DFT results

Formula & Space group & Case & Theory & Remark & Result \\
\hline
monoclinic HfO$_{2}$ & P2$_{1}$/c, monoclinic & B interstitial (B$_\text{i}$), net spin 0 μB at charge +3 and 1 μB at charge +2, in a metastable form at charge +2 & HISS & one charge is never the lowest (negative U); the host also self-traps holes; such values missed their lab check & PL band width W(0 K) for hole capture by the +2 state 0.55 eV \\
t-phase (P42/nmc) ZrO$_{2}$ with Ga and Sc dopants on 6.25% and 6.25% of the cation sites and compensating vacancies on 3.12% of the O sublattice & - & stress-free, one quasi-random Zr28Ga2Sc2O62 cell & LDA & not checked against measurements & tr(ε$_{∞}$)/3 5.45 \\
hydroxylated α-cristobalite SiO$_{2}$(101) (single silanols, 4.9 OH/nm²) & - & reaction O-H* + NbF5 → O-NbF4* + HF (first ligand exchange), 1.63 nm² cell & transition-state theory on rev-vdW-DF2//r2SCAN+rVV10 & r2SCAN+rVV10 missed its lab check on barriers; the products lie above the transition state & common logarithm of the rate coefficient in s⁻¹ for reaction from the adsorbed state at T = 400 °C 7.4 \\
H-terminated Si(001)-(2×1) & - & reaction H* + H* → H2(g) (recombinative desorption) at neighbouring atoms of two dimers in one row (Si-H and Ge-H), 2.36 nm² cell & r2SCAN+rVV10 & - & zero-point correction to the activation barrier -0.09 eV; zero-point vibrational energy (ZPVE) correction to the reaction energy for forming the separated products -0.15 eV \\
hydroxylated m-ZrO$_{2}$(-111) with 4.5 bridging OH/nm² & - & bis(ethylcyclopentadienyl)ruthenium adsorbed on a full inhibitor layer of acetylacetone (enol) (bound by Hacac + OH* → C5H7O2* + H2O; 3.0 per nm²), less one molecule per cell,, 1.33 nm² cell & HSE06-D3(BJ)//r2SCAN+rVV10 & not checked against measurements; the reference layer relaxed to a lower form & E$_{ads}$ of the molecule (negative = bound) -1.14 eV \\
gas-phase reaction TaCl4(NHtBu) → TaCl4 + NHtBu & - & - & a collision-limit estimate on ωB97M-V//PBE0-D3(BJ) & not checked against measurements & log10 of an upper bound on the high-pressure rate constant in s⁻¹ at 200 °C -15.4; log10 of an upper bound on the high-pressure rate constant in s⁻¹ at 300 °C -9.3; log10 of an upper bound on the high-pressure rate constant in s⁻¹ at 400 °C -5.0 \\
bare Ru(0001) & - & reaction RuO4 → RuO3* + O* at a full inhibitor layer of aniline (bound by aniline → C6H6N* + ½ H2; 1.9 per nm²), less one molecule per cell,, 1.57 nm² cell & optB88-vdW//r2SCAN+rVV10 & not checked against measurements; its electronic state is in doubt & E(adsorbed products) − E(separated reactants) -4.86 eV \\
Si$_{4}$O$_{5}$N$_{2}$ (amorphous) & - & one CO molecule, at one cell's lowest site, centred 2.69 Å from the nearest atom of the undisturbed glass, closest contact C to O 2.78 Å & r2SCAN+rVV10 & not checked against measurements; a learned potential made the glass; for the intact gas, which may also react with the glass & solution energy E$_{sol}$ (gas-phase reference, negative = bound) -0.15 eV; zero-point correction to the dissolution energy 0.04 eV \\
SnCu$_{2}$Li & P6$_{3}$/mmc, hexagonal & r2SCAN structure & HSE06 & - & ρλ along the a axis at constant λ 13.5 ×10⁻¹⁶ Ω m²; resistivity–mean free path product for transport along c, constant-λ approximation 13.1 ×10⁻¹⁶ Ω m²; ρ$_{0λ}$ from the directionally averaged conductivity in the constant-mean-free-path approximation 13.4 ×10⁻¹⁶ Ω m² \\
adsorbate-free W(110) & - & C atom (bonded to 3 H and N; one of 6 alike) of intact adsorbed HfCp(NMe2)3, coverage 0.88 per nm² & PBEsol ΔSCF on r2SCAN+rVV10 geometries & not checked against measurements & C 1s core-level shift relative to C bonded to 3 H and N in gas-phase HfCp(NMe2)3, with the work function of the adsorbate-free surface added -0.34 eV \\
Ni(CH$_{3}$NC(CH$_{3}$)NCH$_{2}$)(ads) on Ni(111) & - & - & RPBE//rev-vdW-DF2 & the same calculation in rev-vdW-DF2 missed its lab check & E$_{f}$ (vs. Ni(s), CH$_{4}$(g), NH$_{3}$(g), H$_{2}$(g)) 6.43 eV \\
bare W(110) versus amorphous Si3N4 with 4.3 NH2 and 4.3 NH per nm² & - & initial uptake of dichlorobis(cyclopentadienyl)hafnium after the inhibitor acetic acid (100 Pa; a layer with a one-molecule gap in each cell wherever it stays), precursor at 10 Pa & transition-state theory on optB88-vdW//r2SCAN+rVV10 (no better than guessing on published processes) & r2SCAN+rVV10 missed its lab check on sticking probabilities; first steps on ideal surfaces, not a film's selectivity; one patch of a glass that a learned potential made; the limits are for a further step that takes 1 s or no time; the reference surface relaxed to a lower form; the slab has a lower form; this approach missed its lab check on selectivity; uptake on Si3N4 may be too low; uptake on W(110) is rough & lower bound on the uptake rate on W(110) relative to that on Si$_{3}$N$_{4}$ at 150 °C, as log10 -23.3; lower bound on the uptake rate on W(110) relative to that on Si$_{3}$N$_{4}$ at 250 °C, as log10 -1.0; lower bound on the uptake rate on W(110) relative to that on Si$_{3}$N$_{4}$ at 350 °C, as log10 -0.8; upper bound for the uptake rate on W(110) relative to that on Si$_{3}$N$_{4}$, as log10, at 150 °C 5.8; upper bound for the uptake rate on W(110) relative to that on Si$_{3}$N$_{4}$, as log10, at 250 °C 4.8; upper bound for the uptake rate on W(110) relative to that on Si$_{3}$N$_{4}$, as log10, at 350 °C 4.2 \\
decomposition step of surface-bound cyclic CH$_{2}$CHCHCHCHCHCHCH to cyclic CHCHCHCHCHCHCHCH plus adsorbed H on Cu(111) & - & - & harmonic transition-state theory on RPBE//rev-vdW-DF2 & - & log₁₀ of the forward rate constant k$_{f}$ (s⁻¹) at 200 °C 7.7; log₁₀ of the forward rate constant k$_{f}$ (s⁻¹) at 300 °C 8.8; log₁₀ of the forward rate constant k$_{f}$ (s⁻¹) at 400 °C 9.6; common logarithm of the rate constant of the back reaction in s⁻¹ per site, at 300 °C and unit coverages 7.5 \\
subsurface interstitial C under the Si-terminated TaSi2(10-12) surface & - & 1.0 C atoms/nm², most stable site 2.15 to 4.3 Å deep & BEEF-vdW on rescaled rev-vdW-DF2 geometries & the same calculation in rev-vdW-DF2 missed its lab check on pure metals & energy of absorption of carbon with respect to gaseous CH$_{4}$ minus 2 H$_{2}$ (negative when exothermic) 4.30 eV; relative energy vs. surface C 2.34 eV \\
post-reactive complex for GaF$_{3}$ + SiH$_{2}$Cl$_{2}$ → GaHF$_{2}$ + SiHCl$_{2}$F (ligand exchange, gas phase) & - & singlet & PW6B95-D3(BJ)//ωB97X-D3(BJ) & not checked against measurements & H − H(separated reactants) at 298 K -126.5 kJ/mol \\
clean α-Al$_{2}$O$_{3}$(0001) & - & surface O atom (bonded to 3 Al, and to Al of the adsorbate; 0.1 Å below the adsorbate-free surface's top heavy atom) beside intact adsorbed AlEt3, coverage 0.73 per nm² & r2SCAN+rVV10 & at best metastable, as a reacted form is lower & min. O-Al bond distance 1.80 Å; d$_{max}$(O–Al) 2.03 Å; interatomic distance of the O-Al bond (substrate to adsorbate) 1.87 Å \\
amorphous phase of InGaZnO$_{4}$ (3 K/ps quench) & - & O atom (bonded to 3 In; 2.21 Å from the defect) at interstitial H (charge +1; as a hydroxyl; nearest metals Zn at 2.4 Å, In at 2.6 Å, In at 2.7 Å, In at 2.8 Å and In at 2.8 Å) & LAK on r2SCAN geometries & such values missed their lab check; a learned potential made the glass & ¹⁷O quadrupole coupling constant (C_Q) 3.96 MHz \\
β-Si$_{3}$N$_{4}$ & P6$_{3}$/m, hexagonal & native N interstitial (N$_\text{i}$), net spin 1 μB at charge 0 and 0 μB at charge -1, in a metastable form at charge -1 & HSE06 & such energies were too low in their lab check & E$_{em}$ for electron capture at q = 0 (vertical, if radiative) 1.96 eV; vertical defect-to-conduction-band transition energy, initial charge -1 3.92 eV; vertical emission energy for recombination of a valence band hole with the defect in charge state -1 1.85 eV; optical ionization energy (vertical) for hole detrapping from charge 0 3.81 eV \\
ScAl$_{3}$ & Pm-3m, cubic & freestanding (110) thin film (t = 0.43 nm), 3 atomic layers, both faces Al-terminated, 300 K, current along [001] & r²SCAN & not checked against measurements; magnetic here, unlike the bulk, perhaps spuriously; functionals differ widely on its moments & width-normalized ballistic conductance at ΔE$_{F}$ = -0.2 eV 4.06 G₀/nm; width-normalized ballistic conductance at ΔE$_{F}$ = -0.1 eV 3.99 G₀/nm; width-normalized ballistic conductance at ΔE$_{F}$ = +0.1 eV 4.06 G₀/nm; width-normalized ballistic conductance at ΔE$_{F}$ = +0.2 eV 3.88 G₀/nm \\
In$_{3}$Co & P4$_{2}$/mnm, tetragonal & r2SCAN structure & r2SCAN + spin-orbit coupling & - & ⟨v$_{F}$⟩ 4.21 ×10⁵ m/s \\
Be and Si co-doped wurtzite GaN (16.7% and 16.7% of cation sites, respectively) & - & stress-free, one quasi-random Ga32Be8Si8N48 cell & HSE06 & not checked against measurements & v$_{L}$ along c at constant D 8.78 km s⁻¹ \\
bare C54-TiSi2(001) & - & surface Si atom (bonded to 2 Si and 4 Ti, and to Mo of the adsorbate; 0.1 Å below the adsorbate-free surface's top heavy atom; one of 2 alike) beside reacted MoF6 (split into F4Mo (on Si and Ti) and 2 × F (on Ti)), coverage 0.64 per nm² & r2SCAN+rVV10 & the thin slab distorts; the surface is metastable, as it has a lower form; other products may be lower & shortest Si–Si bond 2.43 Å; largest bond length d(Si–Si) 2.56 Å; min. Si-Ti bond distance 2.51 Å; d$_{max}$(Si–Ti) 2.81 Å; interatomic distance of the Si-Mo bond (substrate to adsorbate) 2.50 Å \\
CaHg3 & P63/mmc & r2SCAN structure & r2SCAN + spin-orbit coupling & - & specific Sharvin conductance, (0001) plane 0.474 ×10¹⁵ S/m²; specific Sharvin conductance, (10-10) plane 0.475 ×10¹⁵ S/m²; specific Sharvin conductance, (11-20) plane 0.483 ×10¹⁵ S/m²; specific Sharvin conductance, (10-11) plane 0.493 ×10¹⁵ S/m² \\
the reaction O2* → 2 O* on Ir(111) precovered with 2.9 CH2CHCH2 per nm² & - & 1.03 nm² cell & RPBE//rev-vdW-DF2 & not checked against measurements & reaction energy relative to isolated adsorbed species, without coadsorbate interactions -2.14 eV \\